- (10-10)-oriented wurtzite gallium(III) antimonide surface (space group P6_3mc): r²SCAN+rVV10 E_vac − E_VBM 4.64 eV [experiment: GaSb (F-43m): ionisation energy = 4.91 eV]